Simulation summary

1. SiF2CH3 adsorbed on the silicon-terminated (112) face of tetragonal MoSi2 already covered with 14.5 fluorine atoms per square nanometer, simulation cell of 1.24 nm² in the surface plane: rev-vdW-DF2 (remark: this method missed its lab check on clean surfaces; the surface itself rearranges; the layer rearranges into a higher form than its reference, and a lower one may exist; an adsorbed state may be short-lived; the layer has a lower arrangement that the search missed; may include a further rebuilding of the surface) formation energy (against CH4(g), SiH4(g), HF(g) and H2(g)) -1.97 eV, change in adsorption energy from the clean surface (positive if weaker) 1.22 eV
2. F on O's site in amorphous In-Ga-Zn oxide (In:Ga:Zn = 2:3:1), at an O site originally bonded to Ga at 1.91 Å, Zn at 1.95 Å, Zn at 1.98 Å, In at 2.20 Å, Fermi level at the conduction band minimum, against ½F2 and ½O2: HSE06 (relaxed in HSE06) (remark: a learned potential made the glass; not checked against measurements; one site in one model; a lower form of another sort isn't counted) formation energy (charge +1) 0.25 eV
3. N2 molecule at an interstitial site in amorphous InGaZnO with an In:Ga:Zn ratio of 10:1:1, at the edge of a void, where it stays intact as N2 at net charge 0, one N attached to Zn at 2.26 Å and the other with no metal neighbor, electron chemical potential at the CBM, N2 gas reservoir: HSE06 (relaxed in HSE06) (remark: a learned potential made the glass; not checked against measurements; without dispersion; one site in one model) formation energy (charge 0) 0.76 eV
4. H adatom on Rh(111) already carrying 7.0 Cl atoms/nm², simulation cell of 1.01 nm² in the surface plane: RPBE//rev-vdW-DF2 (remark: the same calculation in rev-vdW-DF2 missed its lab check on clean surfaces) formation energy (against H2(g)) -0.08 eV, change in adsorption energy from the clean surface (positive if weaker) 0.29 eV
5. a-In-Zn-O (In:Zn = 1:5) containing an O_i defect, at a site where it rests at charge 0 as a peroxide ion, with O bonded to Zn at 1.99 Å, In at 2.21 Å, and O bonded to Zn at 2.03 Å, In at 2.20 Å, In at 2.47 Å, Fermi level at the conduction band minimum, against ½O2: r2SCAN (remark: a learned potential made the glass; not checked against measurements, and a related check on crystals missed; a single hole may be bound too weakly; one site in one model; includes a lasting rearrangement of the glass) formation energy (charge -1) 0.08 eV
6. SiH2CH3 adsorbed on Si-terminated MnP-type RhSi(011) (axes b < a < c): r2SCAN+rVV10//rev-vdW-DF2 (remark: the same calculation in rev-vdW-DF2 missed its lab check) formation energy (against CH4(g), SiH4(g) and H2(g)) -1.14 eV
7. CH3CH(CH)NC(CH3)N on Co(0001): optB88-vdW//rev-vdW-DF2 (remark: the same calculation in rev-vdW-DF2 missed its lab check) formation energy (against CH4(g), NH3(g) and H2(g)) 4.53 eV
8. CCCCC on Si-terminated tetragonal WSi2(112): r2SCAN+rVV10//rev-vdW-DF2 (remark: the same calculation in rev-vdW-DF2 missed its lab check; the surface itself rearranges) formation energy (against CH4(g) and H2(g)) 9.34 eV
9. N vacancy near the Si3N4/Al0.25Ga0.75N interface, polar faces of Al0.25Ga0.75N, 3.4 Å into the amorphous Si3N4 from interface 1, the metal face, (0001), of Al0.25Ga0.75N against Si3N4, at a site bonded to 3 Si, Fermi level at the VBM of Al0.25Ga0.75N, against N2 molecules: HSE06 (remark: one site in one model; includes a wider rearrangement of the stack; not checked against measurements) formation energy (charge 0) 5.39 eV, formation energy (charge -1) 8.37 eV
10. CH3CH adsorbed on Si-terminated PtSi(011) (axes b < a < c): RPBE//rev-vdW-DF2 (remark: the same calculation in rev-vdW-DF2 missed its lab check) formation energy (against CH4(g) and H2(g)) 2.16 eV
11. substitutional Cl on the O site in amorphous In-Zn-O (In:Zn = 5:1), O site with d(O–Zn) = 1.90 Å and d(O–In) = 2.09, 2.22 Å in the defect-free cell, ε_F at CBM, μ = ½E(Cl2) and ½E(O2): HSE06 (relaxed in HSE06) (remark: a learned potential made the glass; not checked against measurements; one site in one model) formation energy (charge +1) 0.73 eV
12. Zr(CH3NCH2) adsorbed on Si-terminated ZrSi2(021) (axes c < a < b): rev-vdW-DF2 (remark: this method missed its lab check) formation energy (against Zr(s), CH4(g), NH3(g) and H2(g)) 0.77 eV
13. Mo(HN(CH3)2)(N(CH3)2)3N adsorbed on Mo/N-terminated β-Mo2N(001): r2SCAN+rVV10//rev-vdW-DF2 (remark: the same calculation in rev-vdW-DF2 missed its lab check; some starts fell apart, so it may be short-lived) formation energy (against Mo(s), CH4(g), NH3(g) and H2(g)) 4.83 eV
14. self-trapped holes (a peroxide at charge +2) in amorphous In-Ga-Zn oxide (In:Ga:Zn = 1:3:2), on atoms within a few Å of an O site at the top of the valence band, originally bonded to Ga at 1.82 Å, Zn at 1.91 Å, Zn at 2.07 Å, Fermi level at the conduction band minimum, against the perfect film: DD-PBE0 (remark: a learned potential made the glass; not checked against measurements, and a related check on crystals missed; a single hole may be bound too weakly; one site in one model) formation energy (charge +1) 3.06 eV
15. CICO on Ru(0001): RPBE//rev-vdW-DF2 (remark: the same calculation in rev-vdW-DF2 missed its lab check; some starts fell apart, so it may be short-lived) formation energy (against H2O(g), CH4(g), HI(g) and H2(g)) 6.18 eV
16. self-trapped holes (a peroxide at charge +2) in amorphous In-Ga-Zn oxide (In:Ga:Zn = 5:1:3), mean over sites at the top of the valence band, Fermi level at the conduction band minimum, against the perfect film: HSE06 (relaxed in HSE06) (remark: a learned potential made the glass; not checked against measurements, and a related check on crystals missed) formation energy (charge +2) 2.59 eV, formation energy (charge +1) 1.55 eV
17. a-InGaZnO (In:Ga:Zn = 3:1:2) with one O atom replaced by N, O site, pre-defect bonds to In of 2.03/2.05/2.08 Å, E_F = E_C, vs. ½N2 and ½O2: HSE06 (remark: a learned potential made the glass; not checked against measurements, and a related check on crystals missed; one site in one model) formation energy (charge +1) 6.33 eV, formation energy (charge -1) 4.54 eV
18. a-InGaZnO (In:Ga:Zn = 1:2:1) with one O atom replaced by Cl, O site with d(O–Ga) = 1.86 Å and d(O–In) = 2.06, 2.16 Å in the defect-free cell, ε_F at CBM, μ = ½E(Cl2) and ½E(O2): DD-PBE0 (remark: a learned potential made the glass; not checked against measurements; one site in one model; may include the glass's own relaxation; the ion has left its site, so it's more like an interstitial near a neutral vacancy) formation energy (charge -1) 1.94 eV
19. Ti(HN(CH3)2)(N(CH3)2)N adsorbed on N/Ti-terminated TiN(100): rev-vdW-DF2 (remark: this method missed its lab check) formation energy (against Ti(s), CH4(g), NH3(g) and H2(g)) 1.31 eV
20. a-InGaZnO (In:Ga:Zn = 2:1:1) with one O atom replaced by F, O site originally coordinated by two Ga (1.86, 1.88 Å), Zn (2.10 Å) and In (2.14 Å), E_F at the CBM, referenced to ½F2 and ½O2: DD-PBE0 (remark: a learned potential made the glass; not checked against measurements; one site in one model) formation energy (charge +1) 0.29 eV
21. Co(CH2CHCH2) on Co/Si-terminated CoSi(100) with 15.4 preadsorbed Si atoms per nm², simulation cell of 1.17 nm² in the surface plane: RPBE//rev-vdW-DF2 (remark: the same calculation in rev-vdW-DF2 missed its lab check on clean surfaces; the surface itself rearranges; the layer rearranges into a higher form than its reference, and a lower one may exist) formation energy (against Co(s), CH4(g) and H2(g)) 2.36 eV, change in adsorption energy from the clean surface (positive if weaker) -0.98 eV
22. RhI adsorbed on Al/Rh-terminated RhAl(110): RPBE//rev-vdW-DF2 (remark: the same calculation in rev-vdW-DF2 missed its lab check) formation energy (against Rh(s), HI(g) and H2(g)) -0.79 eV
23. an O vacancy near the interface of HfO2/SiO2 on Si(110), 1.6 Å into the amorphous SiO2 from interface 2, the first interface of SiO2 with HfO2, at a site bonded to 2 Si, Fermi level at the VBM of Si, against O2 molecules: r2SCAN (remark: one site in one model; not checked against measurements) formation energy (charge 0) 5.04 eV
24. Al(CH3)3Cl on Mo(111): rev-vdW-DF2 (remark: this method missed its lab check; some starts fell apart, so it may be short-lived) formation energy (against Al(s), CH4(g), HCl(g) and H2(g)) -1.62 eV
25. N2 molecule at an interstitial site in amorphous InGaZnO with an In:Ga:Zn ratio of 2:2:1, at the edge of a void, where it stays intact as N2 at net charge 0, one N attached to In at 2.61 Å and the other with no metal neighbor, electron chemical potential at the CBM, N2 gas reservoir: DD-PBE0 (remark: a learned potential made the glass; not checked against measurements; without dispersion; one site in one model) formation energy (charge 0) 1.80 eV
26. interstitial H near the Al2O3/GaN(0001) interface, 5.1 Å into the amorphous Al2O3 from interface 1, the Ga face, (0001), of GaN against Al2O3, bonded to 1 O at charge +1, bonded to 1 Al at charge -1, Fermi level at the VBM of GaN, against H2 molecules: HSE06 (remark: one site in one model; not checked against measurements) formation energy (charge -1) 3.50 eV
27. Al(CH3)Cl on Al/Sc-terminated Al3Sc(111): optB88-vdW//rev-vdW-DF2 (remark: the same calculation in rev-vdW-DF2 missed its lab check) formation energy (against Al(s), CH4(g), HCl(g) and H2(g)) -1.90 eV
28. incorporated water (one molecule, as H2O or two hydroxyls) in InGaZnO4 glass cooled at 270 K ps⁻¹, mean over sites beside voids, Fermi level at the conduction band minimum, against water vapour: HSE06 (remark: a learned potential made the glass; not checked against measurements, and a related check on crystals missed; without dispersion) formation energy (charge 0, as two hydroxyls) -1.36 eV, formation energy (charge 0, as a whole molecule) -0.67 eV
29. one added water molecule (whole or as two hydroxyls) in amorphous In-Zn oxide (In:Zn = 1:2), at a site beside a void where it rests at charge 0 as two hydroxyls, with O bonded to Zn at 1.96 Å, Zn at 1.99 Å, In at 2.21 Å, and O bonded to Zn at 1.95 Å, Zn at 2.11 Å, Fermi level at the conduction band minimum, against water vapour: HSE06 (relaxed in HSE06) (remark: a learned potential made the glass; not checked against measurements, and a related check on crystals missed; without dispersion; one site in one model) formation energy (charge 0) -0.66 eV
30. CH3C(CH2)C(CH2)CH2 adsorbed on the Al-terminated RuAl(100) surface: RPBE//rev-vdW-DF2 (remark: the same calculation in rev-vdW-DF2 missed its lab check) formation energy (against CH4(g) and H2(g)) 6.12 eV
31. O vacancy near the interface of orthorhombic Hf0.5Zr0.5O2(100) on amorphous Al2O3, 0.0 Å into the amorphous Al2O3 from interface 1, at a site bonded to 2 Al + 1 Hf + 1 Zr, Fermi level at the VBM of orthorhombic Hf0.5Zr0.5O2, against O2 molecules: r2SCAN (remark: one site in one model; a lower electronic state wasn't relaxed; not checked against measurements) formation energy (charge -2) 15.99 eV
32. CHC adsorbed on Al-terminated θ-CuAl2(001) precovered with 13.7 O per nm², 1.46 nm² cell: RPBE//rev-vdW-DF2 (remark: the same calculation in rev-vdW-DF2 missed its lab check on clean surfaces; the surface itself rearranges; the layer rearranges into a lower form than its reference; the layer has a lower arrangement that the search missed; may include a further rebuilding of the surface) formation energy (against CH4(g) and H2(g)) 3.55 eV, change in adsorption energy from the clean surface (positive if weaker) -0.18 eV